Relaxed structures from a DFT study of interstitial O near the interface of SiO2 on GaN(1-100)

They can include metastable forms and reference structures, such as a clean host or a free molecule. Learned potentials proposed many of the starting structures, and made any amorphous part.

A periodic cell (Ga80H4N80O71Si35, charge -2), relaxed in r2SCAN:
270
Lattice="12.7344 0 0 0 10.3688 0 -0.7418 0.9081 25.2844" pbc="T T T"
N 10.894 4.697 0.422
Ga 10.921 2.724 0.595
N 4.579 4.856 0.619
Ga 10.944 7.928 0.637
Ga 1.404 8.048 0.62
N 10.866 9.885 0.635
N 1.482 10.039 0.593
Ga 1.417 2.801 0.682
N 7.712 4.614 0.686
N 1.405 4.755 0.664
Ga 7.758 8.023 0.67
Ga 4.608 2.898 0.801
Ga 4.562 8.075 0.802
N 4.637 10.03 0.811
Ga 7.751 2.707 0.949
N 7.715 9.996 0.882
Ga 12.535 0.24 1.497
Ga 12.492 5.425 1.479
N 12.528 2.191 1.568
Ga 6.18 5.439 1.65
Ga 9.341 5.366 1.55
Ga 2.976 5.489 1.6
N 9.353 7.315 1.609
N 12.555 7.378 1.577
Ga 9.365 0.214 1.718
Ga 3.002 0.295 1.691
N 2.997 2.245 1.674
N 9.423 2.158 1.721
N 2.936 7.432 1.666
N 6.18 7.383 1.654
Ga 6.166 0.278 1.825
N 6.127 2.216 1.821
N 12.522 4.791 3.343
Ga 12.53 2.829 3.419
N 2.988 4.82 3.428
N 9.366 4.78 3.41
Ga 12.544 8.012 3.423
N 12.546 9.976 3.361
Ga 9.396 2.829 3.525
Ga 2.985 2.865 3.506
N 6.173 4.811 3.478
Ga 2.96 8.034 3.502
Ga 6.185 8.011 3.499
Ga 9.37 7.976 3.458
N 9.372 9.934 3.511
N 2.986 9.992 3.486
Ga 6.171 2.864 3.604
N 6.171 9.96 3.587
Ga 7.791 0.24 4.446
Ga 10.983 0.229 4.383
Ga 1.37 0.257 4.373
Ga 4.564 0.262 4.447
N 1.377 2.213 4.37
N 4.559 2.215 4.442
N 7.796 2.198 4.434
N 10.984 2.187 4.404
Ga 1.368 5.437 4.35
Ga 7.788 5.431 4.394
Ga 10.964 5.426 4.357
Ga 4.57 5.453 4.401
N 1.371 7.388 4.391
N 4.574 7.397 4.382
N 7.778 7.375 4.391
N 10.971 7.375 4.371
Ga 1.383 2.845 6.227
Ga 10.97 2.839 6.248
N 1.384 4.798 6.185
N 4.593 4.805 6.222
N 7.79 4.796 6.22
N 10.962 4.792 6.194
Ga 1.389 8.02 6.247
Ga 4.594 8.03 6.231
Ga 7.778 8.022 6.24
Ga 10.974 8.011 6.237
N 1.389 9.979 6.196
N 4.575 9.981 6.246
N 10.973 9.969 6.209
Ga 7.796 2.846 6.275
Ga 4.582 2.856 6.274
N 7.782 9.974 6.251
Ga 2.974 0.257 7.145
N 2.979 2.207 7.127
Ga 2.979 5.438 7.141
N 3.009 7.387 7.107
N 6.18 7.392 7.149
N 9.368 7.381 7.115
N -0.188 2.193 7.154
N 6.191 2.209 7.151
N 9.384 2.205 7.173
Ga -0.195 5.434 7.176
Ga 6.197 5.44 7.16
Ga 9.384 5.431 7.175
N -0.183 7.382 7.174
Ga -0.184 10.602 7.169
Ga 6.176 10.621 7.152
Ga 9.385 10.62 7.153
Ga -0.192 2.846 9.003
Ga 2.989 2.847 8.972
Ga 6.208 2.863 8.997
Ga 9.387 2.853 9.038
N -0.198 4.797 9.003
N 2.989 4.793 8.952
N 6.213 4.811 8.984
N 9.389 4.793 8.996
Ga 3.04 8.035 8.957
Ga 6.186 8.026 9.014
Ga 9.367 8.03 8.963
N -0.186 9.946 8.979
N 2.993 9.984 8.95
N 6.171 9.978 8.955
N 9.362 9.99 8.962
Ga -0.164 7.978 9.082
N 1.409 2.158 9.844
N 4.605 2.196 9.85
N 7.778 2.233 9.947
N 10.971 2.194 9.94
Ga 4.587 5.443 9.873
N 1.53 7.396 9.867
N 4.592 7.396 9.944
N 7.788 7.378 9.878
N 10.896 7.375 9.867
Ga 1.401 10.569 9.922
Ga 4.575 10.607 9.884
Ga 7.757 10.646 9.864
Ga 10.967 10.606 9.902
Ga 7.821 5.421 9.977
Ga 10.962 5.433 10.026
Ga 1.392 5.465 9.955
N 7.713 9.989 11.642
Ga 1.419 2.819 11.65
Ga 4.604 2.864 11.658
N 1.43 4.743 11.717
N 4.612 4.814 11.673
Ga 7.811 8.042 11.688
N 1.426 9.914 11.733
N 10.922 9.947 11.691
N 4.552 9.96 11.684
Ga 11.005 2.82 11.817
Ga 7.79 2.914 11.818
N 10.914 4.735 11.838
N 7.864 4.84 11.823
Ga 1.474 7.987 11.836
Ga 4.583 8.021 11.823
Ga 11.01 7.989 11.766
N -0.099 7.14 12.044
N 3.026 2.199 12.524
Ga 9.323 10.596 12.55
N -0.1 1.98 12.611
N 9.373 2.147 12.635
Ga 6.217 5.397 12.644
N 6.244 7.358 12.614
Ga 6.147 10.574 12.634
N 6.155 2.171 12.709
Ga 2.999 5.369 12.657
Ga -0.214 10.333 12.712
Ga 2.987 10.594 12.689
Ga -0.224 5.434 12.829
N 9.332 7.556 12.79
Ga 9.591 5.593 13.052
N 3.111 7.346 13.084
H 9.371 2.4 13.625
O 11.335 6.359 14.097
O 12.276 9.091 14.093
Si 0.162 2.598 14.223
Si 2.993 2.821 14.171
O -0.041 4.157 14.202
O 2.981 4.41 14.184
O 5.983 4.451 14.184
Si 6.262 8.009 14.247
O 5.939 9.575 14.156
O 8.966 9.955 14.189
H 2.899 10.23 14.156
Si 5.838 2.872 14.308
Si 9.071 8.372 14.399
O 9.016 5.038 14.702
O 1.642 2.184 14.808
O 4.385 2.32 14.833
Si 11.692 7.757 14.832
Si 3.554 7.486 14.862
O 5.13 7.092 14.959
O 7.681 7.737 14.962
O 11.839 1.708 15.086
O 6.845 2.275 15.398
O 10.227 8.123 15.48
O 3.619 8.924 15.688
O 2.734 6.503 15.874
O -0.086 7.338 16.059
Si 9.287 4.667 16.226
O 10.261 3.375 16.278
Si 11.326 2.226 16.515
Si 7.227 2.685 16.903
O 7.926 4.125 16.925
O 10.698 0.995 17.35
O 8.076 1.381 17.303
O -0.144 2.819 17.323
O 9.844 5.738 17.322
Si 3.863 9.188 17.275
Si 2.733 6.469 17.507
Si 0.026 7.64 17.615
O 0.331 9.231 17.72
O 2.77 10.331 17.652
O 6.057 2.864 17.994
O 3.616 7.745 17.987
O 5.252 9.659 18.012
O 1.244 6.677 18.109
Si 9.328 1.01 18.2
O 3.392 5.141 18.175
O 11.464 7.353 18.526
Si 1.429 10.079 18.517
Si 10.125 6.476 18.722
Si 0.35 2.6 18.833
O 9.118 9.935 18.826
O 0.839 1.089 19.063
O 1.524 3.624 19.106
O 8.866 7.401 19.17
O 9.416 2.183 19.323
Si 3.025 4.067 19.34
O 3.996 2.781 19.401
Si 5.592 2.549 19.494
Si 5.617 9.853 19.604
O 1.837 9.142 19.743
Si 8.559 8.832 19.841
O 5.965 1.036 19.886
O 11.915 2.944 19.876
O 10.397 5.508 20.016
O 6.948 9.007 20.03
Si 10.553 2.336 20.461
O 4.34 9.521 20.571
O 6.266 3.465 20.669
O 3.11 4.674 20.831
O 3.23 7.225 20.866
Si 2.914 8.791 20.86
O 10.872 0.842 20.955
O 8.117 5.279 21.202
O 5.444 5.881 21.211
O 9.424 9.008 21.23
Si 9.71 4.989 21.384
O 9.982 3.394 21.539
Si 6.611 4.792 21.526
Si 3.842 5.913 21.515
O 12.071 8.949 21.794
Si 10.705 9.845 21.8
O 2.081 9.12 22.199
O 10.336 5.674 22.748
Si 0.588 9.272 22.81
O 3.464 5.838 23.1
O 0.325 10.864 23.119
O 6.588 4.67 23.153
O 10.533 10.388 23.311
O 2.646 0.917 23.827
O 8.23 11.063 23.801
O 8.258 6.549 23.91
O 5.448 11.108 23.872
Si 9.863 6.43 24.112
O 5.631 6.843 24.125
Si 6.872 5.836 24.238
O 0.536 8.416 24.174
Si 9.768 1.028 24.278
Si 1.109 1.293 24.257
O 10.412 7.902 24.349
O 10.13 2.59 24.361
O 0.795 2.857 24.357
Si 4.038 6.651 24.364
H 7.09 8.738 24.446
Si 6.885 1.194 24.533
Si 4.046 1.325 24.492
O 4.093 2.921 24.535
O 3.484 8.134 24.51
O 7.001 2.766 24.656
H 0.693 6.01 24.985

A periodic cell (Ga80H4N80O71Si35, charge -2), relaxed in r2SCAN:
270
Lattice="12.7344 0 0 0 10.3688 0 -0.7418 0.9081 25.2844" pbc="T T T"
N 10.89 4.696 0.404
Ga 10.917 2.725 0.588
N 4.573 4.857 0.618
Ga 10.94 7.932 0.642
Ga 1.4 8.054 0.61
N 1.475 10.045 0.596
Ga 1.414 2.804 0.69
N 7.703 4.616 0.676
N 1.402 4.758 0.665
Ga 7.748 8.025 0.684
N 10.859 9.889 0.651
Ga 4.602 2.899 0.804
Ga 4.558 8.074 0.807
N 4.632 10.029 0.819
Ga 7.743 2.71 0.949
N 7.709 9.999 0.89
Ga 12.531 0.243 1.503
Ga 9.336 5.365 1.538
Ga 12.485 5.427 1.471
N 12.523 2.194 1.571
Ga 6.174 5.438 1.649
Ga 2.973 5.492 1.602
N 9.347 7.315 1.615
N 12.555 7.381 1.58
Ga 9.357 0.217 1.726
Ga 2.997 0.295 1.695
N 2.994 2.246 1.682
N 9.418 2.162 1.719
N 2.929 7.434 1.671
N 6.171 7.383 1.674
Ga 6.16 0.278 1.835
N 6.122 2.217 1.828
N 12.521 4.794 3.342
Ga 12.528 2.832 3.421
N 2.987 4.822 3.431
N 9.364 4.782 3.405
Ga 12.545 8.013 3.426
N 12.547 9.978 3.368
Ga 9.393 2.831 3.523
Ga 2.984 2.866 3.511
N 6.17 4.813 3.482
Ga 2.958 8.036 3.509
Ga 6.178 8.01 3.522
Ga 9.367 7.976 3.465
N 9.37 9.935 3.518
N 2.985 9.993 3.493
Ga 6.168 2.864 3.611
N 6.168 9.96 3.599
Ga 10.983 0.23 4.386
Ga 1.371 0.259 4.378
N 1.375 2.215 4.375
N 7.795 2.199 4.438
N 10.982 2.188 4.406
Ga 1.368 5.438 4.351
Ga 7.787 5.432 4.395
Ga 10.963 5.427 4.354
Ga 4.567 5.454 4.408
N 1.371 7.389 4.405
N 4.562 7.399 4.412
N 7.78 7.376 4.411
N 10.972 7.376 4.379
Ga 7.79 0.239 4.455
Ga 4.56 0.26 4.46
N 4.557 2.215 4.452
Ga 1.389 2.845 6.232
Ga 10.971 2.839 6.248
N 1.388 4.8 6.189
N 4.588 4.807 6.231
N 7.792 4.797 6.223
N 10.964 4.794 6.193
Ga 10.979 8.014 6.243
N 1.394 9.981 6.203
N 10.979 9.97 6.213
Ga 7.798 2.844 6.279
Ga 4.581 2.855 6.284
Ga 1.393 8.024 6.259
Ga 4.579 8.028 6.27
Ga 7.785 8.02 6.265
N 4.572 9.979 6.261
N 7.786 9.972 6.262
N 2.979 2.206 7.141
N 9.386 7.382 7.147
N -0.185 2.197 7.155
N 6.193 2.208 7.155
N 9.388 2.203 7.176
Ga -0.192 5.432 7.173
Ga 2.978 5.44 7.153
Ga 6.196 5.44 7.165
Ga 9.387 5.43 7.174
N -0.178 7.384 7.192
N 2.987 7.392 7.174
N 6.179 7.391 7.164
Ga -0.178 10.609 7.17
Ga 2.974 10.62 7.166
Ga 6.179 10.62 7.162
Ga 9.391 10.615 7.161
Ga -0.184 2.846 9.004
Ga 2.997 2.848 8.985
Ga 6.214 2.861 9.003
Ga 9.391 2.851 9.039
N -0.189 4.798 8.999
N 2.991 4.8 8.968
N 6.212 4.81 8.984
N 9.391 4.795 8.994
Ga 2.997 8.028 9.046
Ga 6.187 8.026 9.028
Ga 9.401 8.021 9.002
N -0.17 9.958 8.982
N 2.988 9.977 8.974
N 6.178 9.976 8.963
N 9.383 9.98 8.97
Ga -0.152 8.003 9.077
N 1.412 2.178 9.862
N 4.612 2.196 9.857
N 7.787 2.228 9.943
N 10.98 2.201 9.94
Ga 4.598 5.446 9.891
N 7.802 7.378 9.881
N 10.964 7.361 9.938
Ga 1.409 10.586 9.948
Ga 4.584 10.603 9.898
Ga 7.77 10.642 9.868
Ga 10.981 10.618 9.908
Ga 1.401 5.447 9.958
Ga 7.819 5.419 9.984
Ga 10.959 5.401 10.018
N 1.459 7.393 10.017
N 4.588 7.398 9.971
N 7.739 9.993 11.643
Ga 1.421 2.854 11.671
Ga 4.62 2.87 11.667
N 1.402 4.798 11.743
N 4.616 4.819 11.684
Ga 7.833 8.045 11.693
N 1.443 9.933 11.746
N 4.577 9.96 11.695
N 10.957 9.964 11.689
Ga 11.021 2.83 11.82
Ga 7.803 2.918 11.819
N 10.942 4.747 11.826
N 7.858 4.832 11.806
Ga 11.017 8.016 11.784
Ga 4.614 8.023 11.856
Ga 1.465 8.016 11.977
N 3.033 2.21 12.519
N -0.085 2.027 12.631
N 9.392 2.16 12.631
N 6.283 7.36 12.634
Ga 6.175 10.575 12.641
Ga 9.351 10.608 12.553
N 6.173 2.167 12.707
Ga 3.01 5.373 12.677
Ga 6.242 5.394 12.666
N -0.122 7.337 12.688
Ga 3.01 10.604 12.695
N 9.359 7.577 12.767
Ga -0.189 10.401 12.751
Ga -0.25 5.389 12.905
Ga 9.634 5.619 13.133
N 3.145 7.346 13.109
H 9.386 2.411 13.623
Si 3.015 2.804 14.179
O 3.003 4.391 14.185
O 5.953 4.435 14.187
O 11.197 6.147 14.163
O -0.412 9.342 14.202
O 5.982 9.585 14.166
O 8.99 9.982 14.192
H 2.955 10.23 14.159
Si 0.21 2.602 14.261
Si 5.851 2.854 14.311
O 0.101 4.168 14.258
Si 6.339 8.026 14.269
Si 9.164 8.4 14.39
Si 11.88 7.721 14.495
O 8.789 5.038 14.663
O 1.681 2.143 14.827
O 4.402 2.286 14.828
Si 3.623 7.468 14.879
O 5.208 7.111 14.979
O 7.768 7.776 14.975
O 11.868 1.756 15.114
O 10.426 8.117 15.301
O 6.85 2.25 15.407
O 3.634 8.904 15.694
O 0.089 7.277 15.766
O 2.859 6.434 15.867
O 10.1 3.342 16.107
Si 9.146 4.655 16.17
Si 11.205 2.261 16.477
Si 7.141 2.677 16.931
O 7.825 4.121 16.953
O 10.577 0.972 17.218
O 9.745 5.702 17.259
Si 0.058 7.553 17.34
Si 3.861 9.172 17.282
O 7.965 1.393 17.43
O -0.412 2.946 17.419
Si 2.762 6.425 17.492
O 0.398 9.13 17.535
O 2.783 10.328 17.655
O 5.924 2.851 17.974
O 1.225 6.586 17.958
O 3.581 7.736 18.001
O 5.262 9.631 17.997
Si 9.306 1.05 18.199
O 3.416 5.124 18.219
O 11.478 7.288 18.248
Si 1.384 10.023 18.414
Si 10.125 6.494 18.602
Si 0.285 2.572 18.814
O 0.681 1.017 18.866
O 9.129 10.02 18.919
O 1.558 3.5 18.963
O 8.913 7.472 19.077
O 9.554 2.28 19.234
Si 2.989 4.044 19.357
Si 5.582 2.539 19.512
O 3.993 2.799 19.551
Si 5.61 9.839 19.588
O 1.769 9.146 19.702
Si 8.562 8.845 19.84
O 5.962 1.021 19.881
O 10.394 5.578 19.949
O 12.031 2.898 20.043
O 6.942 8.988 20.019
Si 10.575 2.38 20.482
O 4.303 9.517 20.52
O 6.349 3.445 20.639
O 2.928 4.703 20.832
Si 2.866 8.801 20.808
O 3.196 7.237 20.867
O 10.744 0.878 21.021
O 8.086 5.368 21.144
O 5.352 5.791 21.185
Si 9.685 5.069 21.314
O 9.405 8.971 21.251
O 9.945 3.473 21.491
Si 6.607 4.796 21.489
Si 3.754 5.896 21.504
O 12.05 8.987 21.778
Si 10.662 9.848 21.818
O 2.055 9.157 22.158
O 10.308 5.736 22.696
Si 0.571 9.303 22.79
O 6.626 4.675 23.12
O 3.416 5.838 23.102
O 0.308 10.893 23.116
O 10.521 10.353 23.349
O 2.638 0.913 23.836
O 8.223 11.064 23.812
O 8.248 6.576 23.919
O 5.441 11.106 23.879
Si 9.855 6.445 24.09
O 5.613 6.82 24.098
Si 6.869 5.834 24.221
O 0.535 8.444 24.157
Si 9.762 1.022 24.29
Si 1.101 1.303 24.259
O 10.132 2.583 24.357
O 0.799 2.868 24.365
Si 4.022 6.646 24.354
O 10.418 7.904 24.36
Si 6.876 1.196 24.539
Si 4.039 1.323 24.497
O 4.086 2.919 24.54
O 3.482 8.134 24.515
H 7.051 8.731 24.459
O 6.983 2.769 24.657
H 0.694 6.004 24.984

A periodic cell (Ga80H4N80O71Si35), relaxed in r2SCAN:
270
Lattice="12.7344 0 0 0 10.3688 0 -0.7418 0.9081 25.2844" pbc="T T T"
N 10.873 4.701 0.422
Ga 10.892 2.726 0.585
N 4.556 4.847 0.622
Ga 10.917 7.934 0.641
Ga 1.38 8.045 0.61
N 10.84 9.887 0.636
N 1.454 10.035 0.592
Ga 1.39 2.798 0.674
N 7.69 4.616 0.694
N 1.38 4.751 0.661
Ga 7.715 8.02 0.681
Ga 4.58 2.89 0.794
Ga 4.534 8.069 0.8
N 4.611 10.023 0.818
Ga 7.718 2.703 0.935
N 7.684 9.989 0.892
Ga 12.508 0.238 1.486
Ga 9.315 5.365 1.541
Ga 12.467 5.424 1.466
N 12.499 2.188 1.563
Ga 2.952 5.484 1.59
N 9.318 7.313 1.606
N 12.533 7.376 1.579
Ga 9.334 0.213 1.711
Ga 2.974 0.288 1.685
N 2.969 2.238 1.673
N 9.391 2.157 1.715
Ga 6.149 5.433 1.651
N 2.908 7.426 1.672
N 6.139 7.376 1.681
Ga 6.136 0.272 1.83
N 6.099 2.211 1.824
N 12.49 4.786 3.341
Ga 12.498 2.824 3.405
N 2.956 4.813 3.427
N 9.323 4.775 3.409
Ga 9.318 7.974 3.442
Ga 12.512 8.008 3.413
N 12.514 9.972 3.364
Ga 9.356 2.824 3.51
Ga 2.954 2.858 3.495
N 6.129 4.806 3.488
Ga 2.925 8.03 3.498
Ga 6.129 8.005 3.52
N 9.332 9.931 3.513
N 2.953 9.987 3.491
Ga 6.134 2.857 3.599
N 6.13 9.954 3.602
Ga 1.337 5.43 4.331
Ga 10.925 5.419 4.328
N 10.925 7.367 4.348
Ga 7.754 0.233 4.444
Ga 10.947 0.226 4.365
Ga 1.339 0.252 4.361
N 1.345 2.207 4.369
N 7.76 2.191 4.438
N 10.948 2.181 4.395
Ga 4.527 5.449 4.401
Ga 7.745 5.427 4.382
N 1.34 7.381 4.399
N 4.514 7.394 4.438
N 7.733 7.371 4.405
Ga 4.524 0.252 4.454
N 4.523 2.207 4.452
Ga 1.356 2.836 6.209
Ga 10.928 2.829 6.221
N 1.354 4.791 6.182
N 4.54 4.806 6.239
N 7.735 4.79 6.221
N 10.913 4.782 6.177
Ga 1.347 8.018 6.234
Ga 7.715 8.017 6.242
Ga 10.903 8.008 6.181
N 1.359 9.973 6.202
N 10.935 9.963 6.205
Ga 7.754 2.838 6.261
Ga 4.541 2.851 6.268
Ga 4.508 8.023 6.288
N 4.53 9.972 6.27
N 7.74 9.969 6.266
N 2.943 2.197 7.141
N 12.51 2.187 7.135
Ga 2.932 5.44 7.142
Ga 9.334 5.426 7.133
Ga 12.496 5.415 7.12
N 9.318 7.377 7.115
N 12.482 7.365 7.106
Ga 9.351 10.61 7.142
Ga 12.517 10.607 7.137
N 6.151 2.207 7.161
N 9.346 2.194 7.167
Ga 6.147 5.438 7.153
N 2.903 7.394 7.244
N 6.114 7.389 7.183
Ga 2.935 10.611 7.159
Ga 6.136 10.617 7.155
Ga 9.307 8.025 8.947
Ga 12.433 8.01 8.922
Ga -0.224 2.815 8.966
Ga 2.97 2.842 8.961
Ga 9.347 2.835 9.007
Ga 6.171 2.863 8.987
N -0.242 4.76 8.957
N 2.958 4.798 8.97
N 6.162 4.816 8.997
N 9.334 4.779 8.968
Ga 6.108 8.034 9.027
N -0.199 9.958 8.971
N 2.967 9.977 8.992
N 6.142 9.982 8.977
N 9.35 9.983 8.976
Ga 2.887 8.043 9.117
N 1.38 2.168 9.842
N 10.858 7.354 9.833
N 4.576 2.211 9.874
N 7.746 2.233 9.948
N 10.938 2.184 9.929
Ga 1.339 5.4 9.889
Ga 7.774 5.426 9.93
Ga 10.915 5.415 9.905
Ga 4.55 5.466 9.885
N 7.73 7.377 9.872
Ga 1.394 10.57 9.931
Ga 4.562 10.618 9.911
Ga 7.739 10.645 9.857
Ga 10.958 10.597 9.893
N 1.174 7.334 9.97
N 4.496 7.419 10.026
N 0.484 7.377 11.359
Ga 1.455 2.829 11.627
N 7.772 10.002 11.647
Ga 4.625 2.909 11.664
N 1.447 4.77 11.698
N 4.607 4.865 11.698
Ga 11.218 7.939 11.66
Ga 7.862 8.055 11.662
N 11.038 9.924 11.724
N 4.613 10.005 11.733
Ga 7.775 2.883 11.807
Ga 10.987 2.856 11.758
N 7.851 4.827 11.798
N 10.939 4.791 11.756
N 1.547 10.079 11.786
Ga 4.625 8.077 11.887
N 3.047 2.304 12.55
Ga 9.392 10.6 12.52
N -0.105 2.12 12.597
N 9.393 2.163 12.617
N 6.305 7.385 12.637
Ga 1.523 8.32 12.608
Ga -0.122 10.544 12.617
N 6.157 2.193 12.728
Ga -0.142 5.289 12.667
Ga 6.215 5.434 12.652
Ga 3.009 5.462 12.661
N 9.452 7.504 12.667
Ga 6.221 10.592 12.668
Ga 3.105 10.734 12.743
Ga 9.434 5.522 12.818
N 3.179 7.42 13.258
O 11.994 6.867 13.425
H 9.411 2.396 13.612
O 0.219 9.1 13.978
O 9.142 9.901 14.147
Si 0.118 2.698 14.237
Si 2.973 2.943 14.188
O -0.19 4.254 14.214
O 2.913 4.529 14.188
O 6.053 4.479 14.188
O 6.108 9.591 14.196
H 3.01 10.298 14.198
Si 5.839 2.905 14.332
Si 6.433 8.026 14.281
Si 9.271 8.31 14.263
O 9.406 5.184 14.618
Si 12.095 7.854 14.698
O 1.607 2.315 14.793
O 4.355 2.443 14.848
O 7.898 7.703 14.9
O 5.321 7.118 15.034
Si 3.741 7.486 14.998
O 11.847 1.72 15.058
O 10.585 8.111 15.183
O 6.782 2.242 15.428
O 3.751 8.94 15.754
O 2.936 6.472 15.963
O 0.096 7.204 15.951
Si 9.385 4.697 16.145
O 10.272 3.349 16.257
Si 11.342 2.205 16.517
O 7.933 4.204 16.66
Si 7.292 2.745 16.874
O 8.2 1.477 17.228
O 10.749 0.945 17.327
O -0.137 2.828 17.309
O 9.885 5.737 17.288
Si 3.954 9.207 17.351
Si 0.153 7.547 17.54
Si 2.873 6.444 17.596
O 0.489 9.133 17.567
O 2.851 10.345 17.698
O 5.35 9.669 18.042
O 6.244 2.948 18.075
O 1.337 6.588 18.09
O 3.686 7.766 18.063
Si 9.382 1.05 18.193
O 3.532 5.126 18.254
O 11.554 7.315 18.397
Si 1.472 10.026 18.483
Si 10.189 6.493 18.682
Si 0.408 2.556 18.803
O 9.063 10.01 18.84
O 0.773 1.001 18.975
O 1.673 3.484 18.994
O 8.959 7.464 19.093
O 9.538 2.255 19.267
O 4.14 2.768 19.445
Si 3.12 4.008 19.367
Si 5.734 2.542 19.545
Si 5.678 9.84 19.647
O 1.844 9.091 19.721
Si 8.592 8.848 19.837
O 6.083 1.014 19.9
O 12.036 2.952 19.896
O 10.445 5.56 19.998
O 6.98 8.949 20.068
Si 10.639 2.376 20.452
O 4.353 9.526 20.554
O 6.392 3.42 20.744
O 3.079 4.637 20.849
O 10.892 0.869 20.944
O 3.266 7.206 20.871
Si 2.933 8.77 20.851
O 8.151 5.327 21.18
O 5.44 5.808 21.215
O 9.466 9.017 21.209
Si 9.744 5.034 21.366
O 10.047 3.444 21.506
Si 6.667 4.791 21.547
Si 3.839 5.873 21.525
O 12.085 8.959 21.781
Si 10.731 9.87 21.793
O 2.093 9.121 22.178
O 10.336 5.712 22.745
Si 0.602 9.271 22.8
O 3.449 5.815 23.105
O 0.319 10.86 23.108
O 6.663 4.683 23.17
O 10.524 10.406 23.3
O 2.624 0.906 23.834
O 8.206 11.041 23.812
O 8.253 6.604 23.941
O 5.421 11.087 23.875
Si 9.858 6.455 24.113
O 5.61 6.83 24.12
Si 6.877 5.861 24.25
O 0.548 8.414 24.165
Si 9.742 1.027 24.273
Si 1.087 1.29 24.253
O 10.092 2.592 24.355
O 0.77 2.853 24.355
Si 4.019 6.638 24.363
O 10.428 7.917 24.361
Si 6.857 1.176 24.534
Si 4.025 1.315 24.493
O 4.074 2.912 24.535
O 3.463 8.12 24.515
H 7.01 8.737 24.457
O 6.962 2.748 24.653
H 0.67 6.003 24.981
